Computed values

Cd6SSe2Te3 (Pm) / r2SCAN+rVV10 / electron effective mass 0.09 m₀